{"formula": "In2Ga2SbAs3", "sg": "R3m", "xc": "PBE+D3(BJ)", "remark": "doubtful: it includes the strain energy of another functional's geometry", "formation energy per atom [eV/atom]": -0.13}
{"formula": "In2GaAsPSb", "sg": "Pm", "case": "1/1 SL", "xc": "GGA-PBEsol", "formation energy per atom [eV/atom]": -0.12}